DFT results

At the r2SCAN+SOC level, niobium arsenide (NbAs) [Cmcm] shows a density of states within about 0.4 eV of the Fermi level of 0.482 states/eV per atom.
At the PBEsol level, bismuth trifluoride (BiF₃) [P6₃/mmc] shows a median energy of the optical transitions of 7.465 eV.
According to PBEsol+DMFT, Cd2LaRh [Cmcm] has a largest lasting moment of a d shell in the paramagnet of 0.038 μB, a largest instantaneous moment of a d shell of 1.091 μB and a mass enhancement of the quasiparticles of 1.035.
According to M05-2X, PbSi4O9 [P-6c2] has a calculated band gap of 7.79 eV.
According to r2SCAN, Ba₃Ag₃AuIn₂ [Cm] has a shortest distance from Ag to its first shell of neighbours of 2.825 Å and a longest distance from Ag to its first shell of neighbours of 3.626 Å.
At the SCAN+rVV10 level, ordered SnS₁.₅Se₀.₂₅Te₀.₂₅ [P3m1] shows an energy of formation of -0.40 eV/atom.
According to PBEsol, Cs₂CoH₄ [I4/mmm] has a density of 3.452 g/cm³, a mean distance to the nearest neighbour of 1.995 Å, a lattice constant a of 6.264 Å, a lattice constant c of 8.063 Å and a mean distance from the Co site to its 4 nearest neighbours of 1.568 Å.
According to HSEsol, PbSn₂S₃ [P3̄m1] has a volume of 24.2 Å³/atom.
At the r2SCAN level, BiTiF6 [R-3] (+1.5% uniaxial strain along [0001]) shows a density of 4.998 g/cm³, a mean distance to the nearest neighbour of 2.014 Å, a shortest distance from Bi to its first shell of neighbours of 2.280 Å, a longest distance from Bi to its first shell of neighbours of 2.280 Å and a mean transverse strain of -0.970 %.
At the SevenNet-0 (machine-learned potential) level, Ca₆In₂O [Fm3̄m] (+2% biaxial strain in the (110) plane, other dimensions held) shows an energy relative to the unstrained cell of 5.161 meV/atom and a mean in-plane stress, positive in tension of 1.389 GPa.
At the TM level, AgPS [Pnma] (remark: doubtful: the gap is so narrow that the bands may be crossed or inverted) shows a calculated band gap of 0.14 eV.
According to PBEsol, Cd₂PtO₄ [Cmmm] has a bulk modulus of 114 GPa.
According to r2SCAN, Na₂TlInBr₄ [Imma] (remark: doubtful: it includes the strain energy of another functional's geometry) has an energy relative to the P2/m order with 46% unlike pairs of 3.221 meV/atom.
According to PBEsol, ordered AgIn₀.₅Ga₀.₅Se₀.₅Te₁.₅ [P1] (P1 order with 50% unlike pairs) has a volume of 30.0 Å³/atom.
According to r2SCAN, Co₆PdNi₅ [Immm] has a density of states within about 0.4 eV of the Fermi level of 0.827 states/eV per atom, a spin polarisation near the Fermi level of -67.77 % and a largest spin moment on one atom of 1.980 μB.
According to r2SCAN, CuRh₂O₄ [Fd3̄m] has a net moment of 0.14 μB/atom.